{"compound": "Ti3In", "space_group": "Pm-3m", "system": "Ge substituting for In, 1 in 8", "method": "rev-vdW-DF2", "electronic density of states near the Fermi level (within about 0.4 eV) [states/eV per atom]": 1.331}
{"compound": "Cu₆Ni₆RhCo", "space_group": "Pm, #6", "method": "r²SCAN", "mean atomic volume [Å^3/atom]": 11.3}
{"compound": "ZnPd₉Zr₂", "space_group": "P4/mmm, #123", "system": "Sc incorporated on the Zr sublattice (Sc_Zr), 1 in 4", "method": "r²SCAN+SOC", "electronic density of states near the Fermi level (within about 0.4 eV) [states/eV per atom]": 0.526}
{"compound": "Sn₃In", "space_group": "P6̄m2, #187", "system": "(112̄0)-oriented surface, 4.9 Å film", "method": "r²SCAN", "remark": "doubtful: it includes the strain energy of another functional's geometry", "specific surface energy [J m⁻²]": 0.31}
{"compound": "Ni₄Pt₇", "space_group": "P1̄, #2", "system": "(100)-oriented surface, 9.1 Å film", "method": "BEEF-vdW", "workfunction [eV]": 5.49}
{"compound": "Ag4CdGe2S7", "space_group": "Cc", "method": "HSE06", "remark": "doubtful: it includes the strain energy of another functional's geometry", "E_form [eV per atom]": -0.38}
{"compound": "tavorite-type NiLiSO₄F", "system": "neutral native O interstitial (Oᵢ), 32-atom cell", "method": "PBEsol", "net spin magnetisation per cell [Bohr magnetons]": 0.000, "largest single-site spin moment (m_max) [Bohr magnetons]": 1.609}
{"compound": "Cu₄Sc₂YMg", "space_group": "R3̄m, #166", "method": "HSE06", "electronic density of states near the Fermi level (within about 0.4 eV) [states/eV per atom]": 0.519}
{"compound": "Pd₂₅Ge₉", "space_group": "P3̄, #147", "system": "Sn incorporated on the Ge sublattice (Sn_Ge) (8-fold site), 1 in 9", "method": "PBEsol", "substitution energy E_sub [eV]": 0.26}
{"compound": "Ta₅Zr₃C₈", "space_group": "C2/m, #12", "system": "neutral C monovacancy (V_C) (site 3 of 4), 48-atom cell", "method": "HISS", "electronic density of states near the Fermi level (within about 0.4 eV) [states/eV per atom]": 0.193}
{"compound": "AlCoIrMn", "space_group": "F4̄3m, #216", "system": "(110)-oriented surface, 4.1 Å film", "method": "PBEsol+DMFT", "largest screened d-shell local moment in the paramagnetic phase [Bohr magnetons]": 3.488, "largest unscreened (instantaneous) d-shell local moment [Bohr magnetons]": 3.667}
{"compound": "La3PdCu3", "space_group": "C2", "method": "r²SCAN+D3(BJ)-ATM", "electronic density of states near the Fermi level (within about 0.4 eV) [states/eV per atom]": 0.789}
{"compound": "La2PbI2", "space_group": "R-3m", "method": "HSEsol", "remark": "doubtful: the run may have ended in a false, metastable or unconverged electronic or spin state", "computed smallest direct gap [eV]": 0.770}
{"compound": "ZnRh₅W₄", "space_group": "P4/mmm, #123", "method": "PBEsol", "mean atomic volume [Å^3/atom]": 14.2}
{"compound": "TiNbAlN", "space_group": "P-6m2", "system": "(11-20) surface, 7.5 Å film", "method": "GAM", "workfunction [eV]": 3.41}
{"compound": "Al₂Ga₄PAs₅", "space_group": "R3, #146", "system": "N incorporated on the P sublattice (N_P), 1 in 4", "method": "r²SCAN", "a-axis length [Å]": 6.829, "c-axis length [Å]": 19.50, "average distance from the impurity site to the 4 nearest atoms [Å]": 2.059, "per-atom volume change ΔV/V0 [%]": -2.178}